Calculated properties

Crystal, System, Method, Remark, Result
amorphous In-Ga-Zn oxide (In:Ga:Zn = 2:2:1), "O atom (bonded to 1 In, 2 Ga and 1 Zn at 1.88 to 2.26 Å), defect-free, quenched sample 6", r2SCAN with semicore states, "such values missed their lab check; a learned potential made the glass; the sign means little, as η is near 1", oxygen-17 quadrupolar coupling C_Q 3.09 MHz
C₅H₈NO₂⁻(aq), "singlet; ligand, in any protonation state: L-prolinate", ωB97M-V/SMD//B3LYP-D4 with 12 explicit outer waters, -, ⟨Σq_IAO⟩ of the outer waters -0.46 e
"NH₃ on the AlN(101̄0) surface, terminated by F on the outermost Al and H on the outermost N, one per atom", "coverage 1.08 per nm², intact", r2SCAN+rVV10, -, net charge of the adsorbed species by Bader partitioning 0.06 e; ΔE_vac on adsorption -0.70 eV
supported Pd_3 cluster on bare m-HfO₂(1̄11), "lowest form found, unreacted with the surface", PBEsol, the same calculation in r2SCAN+rVV10 missed its lab check, "average adatom–adatom binding energy per atom of the cluster, isolated-adatom reference (positive = attractive) 0.38 eV; binding energy of one atom to the rest of the adsorbed cluster, relative to an isolated adatom (positive if bound) 0.88 eV; energy per atom relative to the bulk metal 1.75 eV; binding energy per atom relative to free atoms (positive = bound) 2.69 eV"
H interstitial in 1:4:1 (In:Ga:Zn) amorphous In-Ga-Zn oxide, "charge +1, as a hydroxyl whose O is bonded to Ga at 1.87 Å, In at 2.25 Å, with the next O 2.42 Å from H", r2SCAN, a learned potential made the glass; this method's wavenumbers just missed their lab check, harmonic O-H stretching frequency 3670 cm^-1; length of the O–H bond 0.971 angstrom; Bader charge on H 0.61 e
gas-phase dissociative ionization e⁻ + Ta(NtBu)(NEt2) → Ta(NtBu)⁺ + NEt2 + 2 e⁻, -, ωB97M-V//ωB97X-D3(BJ), not checked against measurements; a ground state's spin is unsure; spin-contaminated, "E_th (thermochemical, 0 K) 10.55 eV"
gaseous WCp2⁻, anion of: bis(cyclopentadienyl)tungsten, ωB97M-V//ωB97X-D3(BJ), -, spin multiplicity of the ground state 2
intermediate in the oxidative addition reaction Ni(CO)₃ + SiH₂Cl₂ → Ni(SiH₂Cl)Cl(CO)₃ in the gas phase, "singlet, with both the old and the new bonds, off the path", PW6B95-D3(BJ)//ωB97X-D3(BJ), not checked against measurements, "H_rel (298 K, separated reactants as zero) 33.0 kJ mol⁻¹"